Simulation summary

According to harmonic transition-state theory on RPBE//rev-vdW-DF2, Cl atom transfer from adsorbed AlClI₂ to the Al-terminated θ-CuAl₂(001) surface, leaving AlI₂* has a lg(k_fwd/s⁻¹) at 200 °C of 9.0, a lg(k_fwd/s⁻¹) at 300 °C of 9.6, a lg(k_fwd/s⁻¹) at 400 °C of 10.1, a common logarithm of the rate constant of the back reaction in s⁻¹ per site, at 300 °C and unit coverages of 9.6 and a log10 γ at 300 °C, γ = reaction probability per gas-surface collision of 0.0.